{"formula": "monoclinic HfO₂", "case": "Ir at the Hf position (Ir_Hf), net magnetization 1 μB (q = -4), 0 μB (q = -5), metastable geometry for q = -4", "xc": "hybrid DFT (HSE06)", "remark": "it has rearranged away from the named sites; one charge is never the lowest (negative U); such values missed their lab check", "lattice relaxation energy in charge state -4, starting from the relaxed structure of charge state -5 [eV]": 1.13, "Huang–Rhys factor in charge state -4, starting from the geometry of charge state -5": 40, "effective phonon energy ħΩ in charge state -4, along the -4/-5 configuration coordinate [meV]": 23, "lattice relaxation energy in charge state -5, starting from the relaxed structure of charge state -4 [eV]": 1.09, "Huang–Rhys factor in charge state -5, starting from the geometry of charge state -4": 39, "effective phonon energy ħΩ in charge state -5, along the -4/-5 configuration coordinate [meV]": 23}